Computed values

| formula | case | theory | remark | distance between the attacked Al and the leaving O [Å] | interatomic distance from the attacked Al center to the O of the reacting molecule [Å] | distance between the O of the molecule and the transferred H [Å] | O(leaving)–H(transferred) distance [Å] |
|---|---|---|---|---|---|---|---|
| non-crystalline Al<sub>3</sub>O<sub>3</sub>N | reaction Al-O + H2O → Al-OH + H-O of one molecule with one Al-O bond, at one 1.72 Å bond picked as typical, with the attacked Al bonded to 3 O and 1 N, and the leaving O to 3 Al at angles of 109° and 144° to the bond, in the product | r2SCAN+rVV10 | a learned potential made the glass; other bonds change too; the attacked bond doesn't fully break | 1.87 | 1.84 | 1.83 | 0.98 |
| amorphous Al2SiO5 | reaction Al-O + H2O → Al-OH + H-O of one molecule with one Al-O bond, at one 1.7 Å bond picked for a low transition state and for a low product, with the attacked Al bonded to 4 O, and the leaving O to 2 Al at an angle of 126° to the bond, with the molecule beside it, before it reacts | r2SCAN+rVV10 | a learned potential made the glass; other bonds change too | 1.73 | 2.89 | 1.03 | 1.55 |